m-HfO<sub>2</sub>, substitutional nitrogen on the oxygen site next to substitutional yttrium on the hafnium site by HSE06 (remark: the host may rearrange around N_O–Y_Hf(+2); the host may rearrange around N_O–Y_Hf(+1)) => (+2/+1) level relative to the valence band maximum 1.66 eV, (+2/+1) level's depth below the conduction band minimum 4.03 eV